DFT results

r2SCAN+rVV10 run on Pb6H18F2N2Pd in C2/m finished: CBM effective mass = 0.51 mₑ
r2SCAN+D4 run on La5BaS8 in I-4 finished: ΔEf = -2.6 eV/atom
DFT-HSE06 run on scandia (Sc2O3) in Pbca, +3.6% biaxial (100) strain at constant perpendicular cell length finished: calculated VBM–CBM gap = 5.6 eV [measured: unstrained Sc2O3 (Ia-3): band gap = 6.0 eV (approximate)]
DFT (LDA) run on HgB2GeO6 in R-3, under biaxial strain of -0.75% in the (11-20) plane finished: calculated VBM–CBM gap = 2.3 eV